Calculated properties

Crystal  Symmetry  System  Functional  Result
Sc₂OSe₂  No. 12  -  diffusion Monte Carlo on cohesion (with LDA's fixed nodes, against r2SCAN)  diffusion Monte Carlo correction to the cohesive energy -0.09 eV atom⁻¹
Fe₅SiB₂  No. 140  (211)-oriented surface  DFT-r2SCAN  specific surface energy 2.46 J/m²
RbSc₅Te₈  No. 12  -  DFT-r2SCAN  E_form -1.47 eV atom⁻¹
Ti5Tc4Cu  P4/mmm  -  DFT-r2SCAN  B0 191 GPa